First-principles data

According to rVV10, NiI₂ (space group C2/m, No. 12) (-1.6% [100] uniaxial strain) has a net magnetic moment μ of 0.00 Bohr magnetons per atom.
According to revTPSS, Co₃V₄Sn₄ (space group P3m1, No. 156) (fixed Co₃Ni₄Sn₄ cell) (remark: doubtful) has a net magnetic moment μ of 0.12 Bohr magnetons per atom.
According to DFT (PBE), MnFe (space group P4/mmm, No. 123) (fixed MnGa cell) has a net magnetic moment μ of 2.99 Bohr magnetons per atom.
At the DFT (PBEsol) level, CoAg (space group P3m1, No. 156) shows a net magnetic moment μ of 0.83 Bohr magnetons per atom.
At the mBJ level, Ba₂LaRuO₆ (space group C2/m, No. 12) shows a net magnetic moment μ of 0.30 Bohr magnetons per atom.
At the RPBE level, NiO (space group R-3m) (+5.4% shear strain between [11-20] and [1-100]) shows a net magnetic moment μ of 0.00 Bohr magnetons per atom.
At the PW91 level, FeNi₃ (space group Cmmm, No. 65) shows a net magnetic moment μ of 1.20 Bohr magnetons per atom. Experiment gives FeNi3 (Cu3Au type, Pm-3m) a saturation moment per atom of 1.2 μB (ordered, approximate).
At the DFT (PBE) level, Mn2S3 (space group R-3c) (remark: not the ground state) shows a net magnetic moment μ of 0.80 Bohr magnetons per atom.
At the PBE+U level, Cr₈AgO₁₃ (space group R3̄, No. 148) shows a net magnetic moment μ of 1.04 Bohr magnetons per atom.
At the DFT (PBEsol) level, L12 WCo₃ shows a net magnetic moment μ of 0.14 Bohr magnetons per atom.
At the PBE+U level, Ba₃MgCrO₆ (space group C2/c, No. 15) shows a net magnetic moment μ of 0.18 Bohr magnetons per atom.
According to r2SCAN meta-GGA, CaScMnO₄ (space group P2₁2₁2₁, No. 19) has a net magnetic moment μ of 0.00 Bohr magnetons per atom.
At the DFT-LDA level, Fe3PdN (space group Pm-3m) (+2.4% biaxial strain in the (001) plane) shows a net magnetic moment μ of 1.59 Bohr magnetons per atom.
At the PBE+U level, Rb₂VTe₃O₁₂ (space group R3̄m, No. 166) shows a net magnetic moment μ of 0.06 Bohr magnetons per atom.
According to DFT (PBE), Sc₂VRhSi₃ (space group Pnma, No. 62) has a net magnetic moment μ of 0.00 Bohr magnetons per atom.
At the DFT (PBE) level, NiCoIn (space group P6₃/mmc, No. 194) (P = 12 GPa) (remark: doubtful) shows a net magnetic moment μ of 0.18 Bohr magnetons per atom.
At the DFT (PBEsol) level, thortveitite-type Cu₂As₂O₇ (remark: not the ground state) shows a net magnetic moment μ of 0.16 Bohr magnetons per atom.
At the PBE+U level, GdMo4Si2 (space group P42/mnm) shows a net magnetic moment μ of 1.03 Bohr magnetons per atom.
According to DFT (PBE), PdNi₂ (space group P3̄m1, No. 164) has a net magnetic moment μ of 0.55 Bohr magnetons per atom.
According to r2SCAN meta-GGA, B2 BeCo has a net magnetic moment μ of 0.32 Bohr magnetons per atom.
At the DFT-LDA level, MnCoAs4 (space group P2/m) (-2% biaxial strain in the (001) plane) shows a net magnetic moment μ of 0.12 Bohr magnetons per atom.
At the DFT (PBEsol) level, Ti7CrN8 (space group P-3m1) shows a net magnetic moment μ of 0.11 Bohr magnetons per atom.
At the DFT-LDA level, Fe₂PdNi₉ (space group Cmmm, No. 65) shows a net magnetic moment μ of 0.92 Bohr magnetons per atom.
At the DFT (PBEsol) level, Cs2HfTiBr6 (space group P-3m1) shows a net magnetic moment μ of 0.20 Bohr magnetons per atom.